formula, system, method, remark, result
a free-standing (001) film of 6 cation layers cut from polar orthorhombic (Pca21) Hf0.5Zr0.5O2, "polar axis c, Hf and Zr in alternate planes, with 1 × (F⁻ added on the positive face and H⁺ added on the negative face) per 26 Å² cell", LDA on r2SCAN+rVV10 geometries, "not checked against measurements; rough, as the bare film leaves this phase", "reaction energy ΔE per +/− charge pair deposited on the surfaces of the adsorbate-free slab, with HF as reactant (negative if downhill) -2.147 eV"
"slab model of the tetragonal ZrO2 (001) surface (P42/nmc, free-standing, 2 cation layers)", "indexed with a = 3.6 Å, b = 3.6 Å, c = 5.2 Å, coverage of 2 H2O per 26 Å² on each surface", one-shot HSE06 on r2SCAN+rVV10 orbitals and geometries, "the same calculation in r2SCAN+rVV10 missed its lab check; the film left that phase as it relaxed, and what it became depends on the search", "energy of adsorption on the initially bare film, per H2O (negative when energetically favoured) -0.988 eV"
a free-standing (011) film of 8 cation layers cut from polar orthorhombic (Pca21) HfO2, "polar axis c, with 1 HCl taken up on each face per 37 Å² cell", r2SCAN on r2SCAN+rVV10 geometries, "not checked against measurements; includes the effect of the field from its faces' net charge; it may have no barrier to the lower form; rough, as the bare film leaves this phase; only metastable", "energy of adsorption on the initially bare film, per HCl (negative when energetically favoured) -1.485 eV"
a free-standing (0001) film of 4 cation layers cut from wurtzite (P63mc) ZnO, "2×2 cell, with 1 × (O²⁻ added on the positive face and O²⁻ taken off on the negative face) per 36 Å² cell", PBEsol on r2SCAN+rVV10 geometries, "not checked against measurements; rough, as the bare film leaves this phase", total-energy difference from the pristine slab per charge pair introduced at the surfaces (negative = stabilizing) 1.405 eV